Calculated properties

| Formula | Space group | Method | Crystal density [g cm⁻³] | Signed distance to the hull of all other phases (positive above) [meV/atom] | Cohesive energy Ec [eV atom⁻¹] | Electronic density of states at the Fermi level N(EF) [per eV per atom] |
|---|---|---|---|---|---|---|
| CaCuIn3 intermetallic | Pnma | r2SCAN meta-GGA | 6.47 | 43 | 2.97 | 0.31 |